Simulation summary

triclinic InNH<sub>5</sub>OF<sub>4</sub> [#2], neutral H-site vacancy (VH) (site 3 of 5), 24-atom supercell, elemental reference states by PBEsol+D3(BJ) (remark: doubtful: it includes the strain energy of another functional's geometry) → formation enthalpy 3.16 eV